K2SeBr6 (P4/mnc, tetragonal) by r²SCAN+rVV10 → minimum Se–Br interatomic distance 2.58 Å, minimum K–Br interatomic distance 3.40 Å
ordered Ga0.125Al0.875 (Fm-3m, cubic) by DFT-r2SCAN → 400–700 nm absorption cross section per volume of a sphere in water in the small-particle limit 2.5 μm²/μm³, 700–1350 nm absorption cross section per volume of a sphere in water in the small-particle limit 1.0 μm²/μm³
SrTiGe2O7 (C2, monoclinic) by DFT-r2SCAN → elastic constant C44 78.8 GPa, elastic constant C55 79.8 GPa, elastic constant C66 52.8 GPa, elastic constant C15 7.8 GPa, elastic constant C25 31.8 GPa, elastic constant C35 17.7 GPa
Sc2RuPdGa4 (Amm2, orthorhombic) by DFT-r2SCAN → mean Bader basin volume V_Bader of Sc 11.5 Å^3, mean Bader basin volume V_Bader of Ru 21.7 Å^3, mean Bader basin volume V_Bader of Pd 21.0 Å^3, mean Bader basin volume V_Bader of Ga 17.0 Å^3
Ba4Cu3Al (Pmm2) by DFT-r2SCAN → first-neighbor distance r(Cu–Cu) 2.46 Å, minimum Cu–Al interatomic distance 2.49 Å, minimum Ba–Cu interatomic distance 3.24 Å
BaPt2O6 (P-31m, trigonal) by DFT-r2SCAN → O quadrupolar coupling magnitude 6.45 MHz, highest zero-field quadrupole resonance frequency of the O nuclei 1.81 MHz
TiFe4Ni15 (P4/mmm, tetragonal) by DFT-r2SCAN → mean Bader basin volume V_Bader of Ti 8.8 Å^3, mean Bader basin volume V_Bader of Fe 10.1 Å^3, mean Bader basin volume V_Bader of Ni 11.3 Å^3
PrNpO2I2 (P4mm, tetragonal) by r²SCAN+rVV10 → electron density-of-states effective mass 7.4 m_e, effective DOS Nc (T = 300 K) 5.1e+20 cm^-3, CB1–CB2 separation within the CBM spin channel 0.01 eV, effective hole mass 24 m_e, m*_DOS,h 18 m_e, Nv at 300 K 2e+21 cm^-3